formula	symmetry	system	theory	remark	result
ScHfZr6	Amm2	V substituting for Hf, 1 in 4	r2SCAN+D3(BJ)-ATM	-	DOS within ~0.4 eV of E$_{F}$ 0.921 states/eV per atom
Fe$_{3}$Ni$_{5}$	Cmmm, orthorhombic	-	r²SCAN	-	DOS within ~0.4 eV of E$_{F}$ 0.634 states/eV per atom; degree of spin polarisation around E$_{F}$ -58.25 %; polycrystalline shear modulus in the Voigt-Reuss-Hill approximation 97.12 GPa; E$_{VRH}$ 251.6 GPa; highest spin magnetic moment among all atomic sites 3.101 Bohr magnetons; Poisson's ratio ν$_{H}$ in the Hill approximation 0.295
Y$_{6}$BS$_{5}$	C2/m, monoclinic	-	HSE	-	DOS within ~0.4 eV of E$_{F}$ 0.291 states/eV per atom
Ti4MnCu	P4/mmm	-	optPBE-vdW	-	DOS within ~0.4 eV of E$_{F}$ 1.330 states/eV per atom
ZrAuZn$_{2}$	Fm$\bar{3}$m, cubic	(110) surface, thickness t = 4.5 Å	r2SCAN+SOC	doubtful	DOS within ~0.2 eV of E$_{F}$ 0.748 states/eV per atom
1T-titanium disulfide	P$\bar{3}$m1, trigonal	atomically thin sheet, 3 monolayers	r2SCAN+D3(BJ)	-	energy of cleavage 0.44 J m⁻²
ordered In$_{0.25}$Ga$_{0.75}$Se	Cm, monoclinic	atomically thin sheet, 2 monolayers	r2SCAN+D3(BJ)	doubtful	valence band maximum below the vacuum level 5.89 eV
RuRh$_{2}$	I4/mmm, tetragonal	(001) surface, thickness t = 17.0 Å	HSE	-	WF 4.74 eV
RbLiZnTeS	C222$_{1}$, orthorhombic	-	MACE-MPA-0 (machine-learned potential)	-	polycrystalline transverse sound velocity 1.422 km s⁻¹; elastic-constant Debye temperature T$_{D}$ 157.5 K
AuSn$_{2}$Sb	R$\bar{3}$m, rhombohedral	neutral hydrogen interstitial, 28-atom simulation cell	HSE	-	DOS within ~0.4 eV of E$_{F}$ 0.360 states/eV per atom
TaNb8	-	(100) film, about 10 Å thick, with Cr for the outermost Nb	HSE	-	degree of spin polarisation around E$_{F}$ 5.41 %; highest spin magnetic moment among all atomic sites 3.505 Bohr magnetons
Hf$_{2}$TaSe$_{6}$	-	neutral hafnium-site vacancy in a sheet, 27-atom host supercell, chemical potentials taken from the elemental phases	GGA-PBEsol	-	defect formation enthalpy ΔH$_{f}$ 5.42 eV
Y2HfGa2	P4/mbm	(100) surface, 10.9 Å film	r²SCAN	-	surface energy γ 1.72 J m⁻²
LaRh$_{2}$NiGa$_{4}$	R$\bar{3}$m, rhombohedral	(10$\bar{1}$0) surface, thickness t = 3.6 Å	r2SCAN+rVV10	doubtful: it includes the strain energy of another functional's geometry	surface energy γ 1.63 J m⁻²
Bi$_{4}$Te$_{4}$SeS	P2/m, monoclinic	-	LDA (VWN)	doubtful: the gap is so narrow that the bands may be inverted	average electron effective mass 0.07 m_e
ordered K$_{0.6}$Na$_{0.4}$I	Immm, orthorhombic	(100) surface, thickness t = 9.5 Å	PET-OMAD-S (machine-learned potential)	-	surface energy γ 0.18 J m⁻²
ordered Hf$_{0.5}$Ti$_{1.5}$Pd	P4mm, tetragonal	-	GGA-PBEsol	-	elastic constant C$_{33}$ 181.6 GPa; elastic constant C$_{44}$ 86.83 GPa; Poisson's ratio ν$_{H}$ in the Hill approximation 0.320; longitudinal sound velocity v$_{l}$ (polycrystalline) 5.117 km s⁻¹; polycrystalline transverse sound velocity 2.634 km s⁻¹; elastic-constant Debye temperature T$_{D}$ 345.7 K
SnGe$_{14}$C	P3m1, trigonal	neutral germanium-site vacancy (site 11 of 14), 48-atom host supercell, chemical potentials taken from the elemental phases	GGA-PBEsol	-	defect formation enthalpy ΔH$_{f}$ 2.16 eV
CsLiTeBr$_{5}$Cl	P1, triclinic	-	HSE	-	calculated VBM–CBM gap 3.41 eV
Ba$_{4}$PtO$_{6}$	R$\bar{3}$c, rhombohedral	niobium replacing platinum, 1/4 substitution	GGA-PBEsol	-	total magnetization of the cell 0.997 Bohr magnetons; highest spin magnetic moment among all atomic sites 0.163 Bohr magnetons
BiIn$_{3}$Te$_{6}$	-	atomically thin sheet	HISS	-	valence band maximum below the vacuum level 4.95 eV
MnPt$_{2}$Zn$_{8}$	Immm, orthorhombic	(001) surface, thickness t = 10.5 Å	HISS	not the ground state; doubtful: it includes the strain energy of another functional's geometry	surface energy γ 1.55 J m⁻²
Rb$_{2}$SrSnTe$_{4}$	I$\bar{4}$2m, tetragonal	-	GGA-PBEsol	-	elastic constant C$_{33}$ 42.89 GPa; elastic constant C$_{44}$ 2.47 GPa; Poisson's ratio ν$_{H}$ in the Hill approximation 0.361
lutetium oxide (Lu$_{2}$O$_{3}$)	R$\bar{3}$c, rhombohedral	nitrogen replacing oxygen, 1/18 substitution	r²SCAN	-	substitutional energy 5.54 eV